Simulation summary

[r2SCAN] C14 ZrFe₂(101̄0) surface [P6₃/mmc]: DFT-r2SCAN adsorption energy of atomic oxygen = -3.112 eV
[r2SCAN] UAl₂Ge(113) surface [P4/mmm]: surface energy γ = 1.27 J m-2
[r2SCAN] CaZn₁₁(210) surface [I4₁/amd] (remark: on (210), C next to Zn, O to Ca and Zn): E_a(CO₂(g) dissociative adsorption, r2SCAN) = 0.065 eV, r2SCAN activation energy for dissociation of adsorbed CO₂ = 0.63 eV, transition-state (TS) energy for CO₂ splitting at the r2SCAN level = 0.07 eV, E_ads(dissociated CO₂, adjacent fragments, r2SCAN) = -0.41 eV
[RPBE] Sc₄InN₃(0001) surface [P6₃/mmc] (remark: on the Sc side of (0001), nearest to Sc): activation barrier E_a for dissociating gaseous H₂ on the surface, calculated with the RPBE functional = 0.185 eV, RPBE energy of the H₂ dissociation transition state relative to the gas-phase molecule and clean surface = 0.19 eV
[band alignment in G0W0 (on r²SCAN's bands)] Rb₂HgSe₂(021) surface [Pbam] (remark: about 0.8 eV less on a face of like energy): G0W0 ionization potential of the most stable surface = 5.79 eV, depth of the G0W0 quasiparticle conduction band edge below the vacuum level = 2.18 eV
[r²SCAN+rVV10] Ba₃Bi₄ [Cmcm]: theoretical density = 7.54 g/cm3, energy relative to the most stable decomposition products = 14 meV/atom, cohesive energy = 3.39 eV/atom, density of states at the Fermi level = 0.22 per eV per atom
[r2SCAN] Mn2Pt5Ga [Cmmm]: rigidity modulus = 80 GPa, Young's modulus of elasticity = 212 GPa
[an optimally tuned hybrid (PBE-based, with a spin-orbit correction)] BiScSe₃ [P2₁/m]: calculated direct–fundamental bandgap difference (optimally tuned hybrid functional) = 0.33 eV
[r2SCAN] ZrCo₄Al(210) surface [F4̄3m]: surface energy γ = 2.34 J m-2
[r²SCAN, harmonic] MgTa2N4 [Cmcm]: min ω_opt(Γ) (r2SCAN, < 0 if imaginary) = 22 cm-1, highest optical phonon frequency at the Gamma point calculated with r2SCAN without LO/TO splitting = 869 cm-1, ω_min at cell-doubling q-points (r2SCAN, negative if imaginary) = -31 cm-1, frequency of the leading phonon instability in r²SCAN (negative, 0 if no mode is unstable) = -31 cm-1, highest frequency in the r²SCAN phonon dispersion = 874 cm-1
[r2SCAN] ScZr₂N₃(103) surface [Immm] (remark: on (103), with the saddle 0.04 eV below the gas): E_a(NH₃(g) dissociative adsorption, r2SCAN) = 0.00 eV
[r2SCAN] C40 NbSi₂: magnetization M = 0.00 μB per atom
[RPA, on RPBE's structures] Hf₂CoCuSn₂(001) surface [P4̄m2], sites: 2: adsorption energy of CO in the random phase approximation = -1.20 eV
[DD-r²SCANH with spin-orbit coupling] willemite (Zn₂SiO₄): E_g^dir − E_g (DD-r2SCANH) = 0.00 eV
[r2SCAN] Hf8C2N3 [C2/m], (110) surface: vacuum work function = 3.12 eV
[r2SCAN] CrSb₂S₄Br [C2/m], neutral Va_Cr center: vacancy-induced change in total magnetic moment = 2.59 μB